PBEsol+D3 predicts that the (11-20) facet of hexagonal CdBaOS [P6$_3$mc, hexagonal] (6.3 Å thick film) has an electron affinity of 2.15 eV.